Calculated properties

formula & space group & functional & remark & result \\
\hline
tin ditelluride & #166 & vdW-DF-C09 & doubtful: it relaxed to a cell whose proportions differ from the given one's by over 8% & density of states within about 0.2 eV of the Fermi level 0.571 states/eV per atom \\
Mg4CuSe5 & #71 & DFT-HSE06 & doubtful: it includes the strain energy of another functional's geometry & energy of formation -1.08 eV per atom \\
PtPdCdIn & #47 & optB86b-vdW & doubtful & mean Fermi velocity 7.669 10⁵ m/s \\
Sr2PtCoSi2 & P-4m2 & DFT-PBEsol & without LO-TO splitting & top optical phonon 380 cm⁻¹ \\